zinc blende ZnS, temperature: 900, doping: 20
functional: a constant relaxation time in r²SCAN
Seebeck coefficient with 10²⁰ electrons per cm³ at 900 K from the bands alone: -88 μV/K
Seebeck coefficient with 10²⁰ holes per cm³ at 900 K from the bands alone: 345 μV/K